First-principles data

According to ωB97M-V/SMD//B3LYP-D4, the aqueous cleavage of the Si-O bond of Si(OSiH3)(OH)2-OH (a cluster model of SiO2) by HF (3 further explicit waters, etchant at 1 mol/L, associative path) (remark: this method missed its lab check) has a free energy of the pre-reaction complex with respect to the isolated reactants at 25 °C of 18.0 kJ/mol, a ΔG_TS1 vs. isolated reactants (Si–F bond making plus 2 H transfers, T = 25 °C) of 54.9 kJ/mol, a free energy of intermediate 1 (adduct) at 25 °C with respect to the separated reactants of 42.4 kJ/mol, a ΔG(separated reactants → TS2) at 25 °C (H transfer) of 46.4 kJ/mol, a G(INT2, adduct) − G(separated reactants) at 25 °C of 16.2 kJ/mol and a Gibbs free energy of the third intermediate (adduct) relative to the separated reactants at 25 °C of 18.1 kJ/mol. At the ωB97M-V/C-PCM//B3LYP-D4 level, Si–N bond scission in aqueous Si(OH)₃-NHBH₂, a molecular model of SiBN, by H2O with the aid of H₃PO₄ (with 3 extra water molecules treated explicitly, 1 mol L⁻¹ etchant, direct pathway involving no adduct) (remark: this method missed its lab check) shows a free energy of the pre-reaction complex with respect to the isolated reactants at 25 °C of 32.6 kJ/mol, a ΔG‡ relative to separated reactants (Si-O forming, Si-N breaking, 25 °C) of 94.1 kJ/mol and a ΔG of the product complex vs. separated reactants (25 °C) of -11.8 kJ/mol. At the LC-ωPBE-D3(BJ)/SMD//B3LYP-D4 level, the aqueous cleavage of the Si-C bond of Si(OSiH3)3-CH3 (a cluster model of a low-k organosilicate) by NH2O⁻ (3 further explicit waters, etchant at 1 mol/L, associative path) (remark: this method missed its lab check) shows a free energy of the pre-reaction complex with respect to the isolated reactants at 25 °C of 36.8 kJ/mol, a G_rel of the 1st TS (forming Si–O bond, 25 °C, zero at separated reactants) of 65.9 kJ/mol, a free energy of intermediate 1 (adduct) at 25 °C with respect to the separated reactants of 31.8 kJ/mol, a ΔG of TS2 vs. separated reactants (Si–O formation, 25 °C) of 74.4 kJ/mol, a G(INT2, adduct) − G(separated reactants) at 25 °C of 63.3 kJ/mol and a Gibbs energy of the third transition state relative to the separated reactants (Si-C breaks and H transfer, 25 °C) of 130.0 kJ/mol. At the ωB97M-V/C-PCM//B3LYP-D4 level, the cleavage of the Si–H bond in the silicon cluster model SiH(SiH₃)₂–H by HCl in aqueous solution (adduct-free direct pathway, 1 M etchant as a preformed complex, 3 added explicit waters) (remark: this method missed its lab check) shows a free energy of the pre-reaction complex with respect to the isolated reactants at 25 °C of 36.6 kJ/mol, a Gibbs free energy of activation for Si–Cl bond formation, Si–H bond cleavage and 2 H transfers at 25 °C relative to the separated reactants of 107.8 kJ/mol and a ΔG of the product complex vs. separated reactants (25 °C) of -20.8 kJ/mol. According to r2SCAN-D4/SMD//B3LYP-D4, Si–N bond scission in aqueous Si(NH₂)₃-NHSi(CH₃)₃, a molecular model of SiCN, by H2O with the aid of H₃PO₄ (3 added explicit waters, c(etchant) = 1 mol/L, along the associative path) (remark: this method missed its lab check) has a free energy of the pre-reaction complex with respect to the isolated reactants at 25 °C of -26.0 kJ/mol, a G_rel of the 1st TS (forming Si–O bond, 25 °C, zero at separated reactants) of -4.5 kJ/mol, a free energy of intermediate 1 (adduct) at 25 °C with respect to the separated reactants of -22.2 kJ/mol, a G(TS2, 2 H transfers) − G(separated reactants) at 25 °C of -17.8 kJ/mol, a G(INT2, adduct) − G(separated reactants) at 25 °C of -75.9 kJ/mol and a Gibbs free energy of the third intermediate (adduct) relative to the separated reactants at 25 °C of -69.8 kJ/mol. According to ωB97M-V/SMD//B3LYP-D4, Zr–N bond cleavage in Zr(OH)₃-NHZr(OH)₃ (a cluster model of an oxidized zirconium nitride surface) by HCl in aqueous solution (with 3 extra waters treated explicitly, 1 mol L⁻¹ preassembled etchant, metal first coordinates the incoming group) (remark: this method missed its lab check; includes the metal's uptake of water; the metal may hold too few waters; forms with a further bridge, which can be much lower, were left out) has a free energy of the pre-reaction complex with respect to the isolated reactants at 25 °C of -177.5 kJ/mol, a G_rel of the 1st TS (forming Zr–Cl bond, 25 °C, zero at separated reactants) of -153.8 kJ/mol, a ΔG of the intermediate vs. separated reactants (bond intact, new ligand other than H2O on the metal, 25 °C) of -192.7 kJ/mol and a ΔG of the product complex vs. separated reactants (25 °C) of -236.2 kJ/mol. At the ωB97M-V/C-PCM//B3LYP-D4 level, the aqueous oxidation of the Si-C bond of SiF3-CH3 (a cluster model of a low-k organosilicate) by H2O2 with F⁻ (microsolvated by 3 additional waters, 1 M etchant with its components preassociated, oxidation via a stepwise route) (remark: this method missed its lab check) shows a free energy of the pre-reaction complex with respect to the isolated reactants at 25 °C of 30.2 kJ/mol, a first transition-state free energy with respect to infinitely separated reactants (silicon–oxygen bond formation and hydrogen transfer, 25 °C) of 36.0 kJ/mol, a Gibbs energy of the addition intermediate at 25 °C measured from the isolated reactants of 25.8 kJ/mol and a ΔG of the product complex vs. separated reactants (25 °C) of -358.9 kJ/mol. According to ωB97M-V/C-PCM//B3LYP-D4, the aqueous cleavage of the Si-O bond of Si(OSiH3)2(CH3)-OSiH3 (a cluster model of a low-k organosilicate) by water (helped by NH4⁺) (3 added explicit waters, c(etchant) = 1 mol/L, along the associative path) (remark: this method missed its lab check) has a free energy of the pre-reaction complex with respect to the isolated reactants at 25 °C of 40.6 kJ/mol, a ΔG_TS1 vs. isolated reactants (Si–O bond making plus 2 H transfers, T = 25 °C) of 130.9 kJ/mol, a Gibbs energy of the addition intermediate at 25 °C measured from the isolated reactants of 120.3 kJ/mol and a ΔG of the product complex vs. separated reactants (25 °C) of 44.8 kJ/mol.